DFT results

In8AgCu3Au2 [#1] by r²SCAN -> mean distance from Cu to its 10 nearest neighbours 2.784 Å
Cu7MgAu6 [#38] by r²SCAN -> mean distance from Cu to its 10 nearest neighbours 2.671 Å
Al8Au3CuCa [#12] by r²SCAN -> mean distance from Cu to its 10 nearest neighbours 2.657 Å, mean distance from Au to its 10 nearest neighbours 2.728 Å